First-principles data

leucophane (NaCaBeSi2O6F) by r²SCAN => Vzz at the Na nucleus -0.83 ×10²¹ V/m², EFG asymmetry parameter η at the Na site 0.39, size of the Na NMR quadrupolar coupling CQ 2.09 MHz, highest pure quadrupole resonance frequency of sodium 1.07 MHz, Vzz at the Ca nucleus -3.02 ×10²¹ V/m², EFG asymmetry parameter η at the Ca site 0.84
LaInGa [Imma] by r²SCAN => Vzz at the La nucleus 3.17 ×10²¹ V/m², EFG asymmetry parameter η at the La site 0.02, size of the La NMR quadrupolar coupling CQ 15.8 MHz, highest pure quadrupole resonance frequency of lanthanum 3.38 MHz, Vzz at the In nucleus 1.11 ×10²¹ V/m², EFG asymmetry parameter η at the In site 0.61
Y6In5Sn [Immm] by r²SCAN => width of the hyperbolic frequency range 0.00 eV, average interband ε₂ between 800 and 2500 nm 34
YbIr [Pm-3m] by r²SCAN (remark: metallic, and in good metals electrons carry most of the heat) => K/G 2.86, longitudinal sound velocity 3.52 km/s, transverse acoustic velocity 1.72 km/s, vm 1.93 km/s, θD 215 K, minimal lattice thermal conductivity (k_min) 0.54 W/m·K
C13H10ClNO [P-1] by r²SCAN+rVV10 => mean Bader atomic volume of carbon 10.2 Å³, mean Bader atomic volume of hydrogen 5.7 Å³, mean Bader atomic volume of oxygen 17.9 Å³, mean Bader atomic volume of nitrogen 13.6 Å³, mean Bader atomic volume of chlorine 30.2 Å³
MgHg4Se5 [P3m1] by r²SCAN+rVV10 => K/G 4.08, longitudinal sound velocity 3.12 km/s, transverse acoustic velocity 1.34 km/s, vm 1.51 km/s, θD 148 K, minimal lattice thermal conductivity (k_min) 0.35 W/m·K
TmRh2Ge2 [I4/mmm] by r²SCAN => ΔHf -0.93 eV atom⁻¹
BiAuTe2 [R-3m] by r²SCAN + spin-orbit coupling => r²SCAN bandgap including SOC 0.34 eV
TbCrTeO6 [P-31c] by HSE (remark: 4f levels left out) => theoretical min. direct gap 4.66 eV, theoretical Eg^SOC 4.48 eV
rhodium metal [P63/mmc] by r²SCAN => L* (CIELAB colour) 92, a* (CIELAB colour) 0.00, CIELAB b* 2, metric chroma C*ab 2
ScHf2Rh [Immm] by r²SCAN => theoretical Eg^SOC 0.00 eV
Cr4O3F9 [P1] by r²SCAN+U => pressure coefficient of the band gap dE_g/dP -21.2 meV/GPa, theoretical slope of Eg versus the natural logarithm of volume 0.97 eV, theoretical direct band gap deformation potential ∂Eg,dir/∂ln V 0.66 eV, log-log slope of magnetic moment versus volume 0.00, bulk modulus (K) 45.6 GPa